First-principles data

trigonal Fe<sub>2</sub>Co (P-3m1, No. 164), +3% biaxial strain in the (0001) plane, other dimensions held | EAM (force field) (remark: without LO-TO splitting) | highest phonon wavenumber at q = 0 (without LO–TO splitting): 290 cm^-1
MoSnPtS6 (Cm) | rVV10 (remark: without LO-TO splitting) | highest phonon wavenumber at q = 0 (without LO–TO splitting): 366 cm^-1
cubic Ca<sub>2</sub>AgSi (Fm-3m, No. 225) | PET-OMAD-S (machine-learned potential) (remark: without LO-TO splitting) | highest phonon wavenumber at q = 0 (without LO–TO splitting): 220 cm^-1
triclinic PCl<sub>3</sub> (phosphorus trichloride) (P-1, No. 2) | LDA (remark: without LO-TO splitting) | highest phonon wavenumber at q = 0 (without LO–TO splitting): 496 cm^-1